DFT results

Task: estimate the PET-OMat-S (machine-learned potential) result for Zr₂N (I4₁/amd) (+4.5% biaxial (001) strain at constant perpendicular cell length).
Answer: elastic strain energy 70.19 meV per atom and avg. in-plane stress (+ = tension) 13.41 GPa

Task: estimate the r²SCAN result for AgZnGaS3 (Cm).
Answer: ΔHf -0.75 eV/atom